First-principles data

HfRuSb (F-43m) by DFT (r2SCAN) -> resistivity temperature coefficient α at 300 K 0.35 % per K, volume resistivity at 77 K 9.2 uOhm cm, ρ_wire (8 nm, 300 K, best of three axes) 65 uOhm cm, current-weighted average electron MFP ⟨ℓ⟩ at 300 K 2.3 nm, Drude relaxation time at 300 K 5.5 fs, Wiedemann–Franz estimate of κ_e at T = 300 K 14 W m-1 K-1